DFT results

PtPd2V3 [P4/mmm] | GGA-PBEsol | formation energy: -0.34 eV atom⁻¹
wurtzite ZnTe [P63mc], +2% strain along [11-20], no Poisson relaxation | r²SCAN | hole effective mass m_h* harmonically averaged over directions: 0.292 m_0 | E_strain: 2.842 meV per atom | uniaxial stress (+ tensile, − compressive): 1.655 GPa [observed: unstrained ZnTe (zincblende, F-43m): hole mass 0.65 m_e]
YbSb2O4I [P4/mmm] | r²SCAN | formation energy: -1.92 eV atom⁻¹
Sn3AuNi3 [Cm] | MACE-MPA-0 (machine-learned potential) | lowest ω_opt(Γ) (< 0 if imaginary): 62.33 cm⁻¹
Al9NiRu2Ta4 [P4mm] | PET-OMat-S (machine-learned potential) | C44: 78.51 GPa | VRH Poisson's ratio: 0.335 | longitudinal acoustic velocity (polycrystalline average): 5.204 km/s | polycrystalline transverse sound velocity: 2.594 km/s | Debye temperature derived from elastic moduli: 348.1 K
Pb2SnSi13 [P-42m], under biaxial strain of -1.2% in the (001) plane | GGA-PBEsol | E_strain: 2.740 meV per atom | average of the two in-plane principal stresses (tension taken as positive): -1.619 GPa
C10H6Ga2F4N4 [C2/m] | HSE06+D3(BJ) | CBM effective mass: 2.95 m_0
PdAg6 [R-3m] | OFR2 (remark: doubtful: it includes the strain energy of another functional's geometry) | formation energy: 0.00 eV atom⁻¹